Simulation summary

Within PBEsol, Ti2Ir3Ga(3 1 0) surface in C2/m is found to have a surface energy of 2.05 J/m².

Within r²SCAN, Na3OCl in Pm-3m is found to have a shear modulus of 26 GPa and a Young's modulus of 63 GPa.

LaInSbN in R3m was studied in r²SCAN, where its bulk modulus equals 69 GPa.

NaAcOTe in P4/nmm was studied in r2SCAN+rVV10, where its energy of formation equals -2.44 eV per atom.

The (010) surface of ZnBeGaPN4 in Pc was studied in r²SCAN, where its ionization potential equals 5.72 eV.

KNaAgSeCl in Cmc2_1 was studied in r2SCAN+rVV10, where its net moment equals 0.00 μB per atom.

Within r²SCAN, Tl2Ni3Fe3Te6 in P1 is found to have a net moment of 0.00 μB per atom.

PbMgSe2 in R-3m was studied in r2SCAN+rVV10, where its energy of formation equals -1.02 eV per atom.

KNa2LaPd6B2 in R-3m was studied in r²SCAN, where its net moment equals 0.00 μB per atom.

A neutral Fe vacancy in FeNi2Rh in P4/mmm (Fe-rich conditions) was studied in r²SCAN, where its defect formation energy equals 2.51 eV.

Within r2SCAN+rVV10, Ca3Sc8In3S16 in R-3m is found to have a bulk modulus of 54 GPa.

Within r2SCAN+rVV10, Al3IrS6 in Cc is found to have a density of 4.29 g/cm³, an energy above competing phases of 87 meV/atom and a cohesive energy of 4.72 eV/atom.

Within r²SCAN, an interstitial He atom in Lu2AgCuO4 in P-6m2 is found to have a change of the cell's net moment with one He atom added of 0.00 μB.

Within r²SCAN, Ta2ReAu in P4/nmm is found to have a density of 18.41 g/cm³, an energy above competing phases of 70 meV/atom, a cohesive energy of 6.98 eV/atom and a states at Fermi level of 0.43 per eV per atom.

PtCuBe2 in Fm-3m (temperature: 1600) was studied in PET-MAD, by classical dynamics, where its mean linear thermal expansion from 300 K to 1600 K in dynamics under a universal potential equals 17.7 10⁻⁶/K.

The (0001) surface of Re3Co in P63/mmc was studied in r²SCAN, where its surface energy equals 2.91 J/m².

Within r²SCAN, Ta12Nb12Sn7C12 in P-6m2 is found to have a net moment of 0.00 μB per atom.

Within r²SCAN, HfFeSi2 in Pbam is found to have a net moment of 0.00 μB per atom.

ScCo2RuB2(1 3 1) surface in Cmmm was studied in r²SCAN, where its surface energy equals 2.35 J/m².

NiCrP2S6 in P2_1 was studied in HSE06, where its calculated band gap equals 1.11 eV.

Within r²SCAN, TaMnGe in P-62m is found to have a density of 11.40 g/cm³, an energy above competing phases of -35 meV/atom, a cohesive energy of 5.36 eV/atom and a states at Fermi level of 0.40 per eV per atom.

In5Se in C2/m was studied in r²SCAN, where its net moment equals 0.00 μB per atom.

Within r2SCAN+rVV10, the (101) surface of CsTeO3F in P21/c is found to have a surface energy of 0.22 J/m².

FeNiPt2 in P4/mmm was studied in r²SCAN, where its shear modulus equals 104 GPa and its Young's modulus equals 271 GPa.